Simulation summary

Ge5 Sn3 (P3m1, #156), +2% strain applied along the [1-100] axis by PET-OMat-S+D3(BJ) (machine-learned potential) -> energy relative to the unstrained cell 2.543 meV/atom, uniaxial stress, positive in tension 1.516 GPa
HgSnS2 (P-6m2), on the lattice of CdSnS2 by B3LYP -> theoretical smallest direct gap 1.083 eV
Hg4 Mg1 S5 (I-4, #82), -1.5% strain applied along the [110] axis by PET-MAD-S 1.6+D3(BJ) (machine-learned potential) -> energy relative to the unstrained cell 0.545 meV/atom, uniaxial stress, positive in tension -0.416 GPa
PtAuSi2 (P21/m) by PBE -> mean distance from the Au site to its 10 nearest neighbours 2.923 Å